monoclinic AlAg3Mg (No. 14) by DFT (r2SCAN) → formation energy from the elements -0.11 eV/atom